First-principles data

V2CrO6 (#102) by r²SCAN+U → net spin moment 0.44 μB per atom
LuTi4C5 (R-3m) by DFT-r2SCAN → net spin moment 0.00 μB per atom